Simulation summary

compound; symmetry; functional; V/N [Å^3/atom]
orthorhombic BaZnH4; Pnma; DFT (r2SCAN); 13.9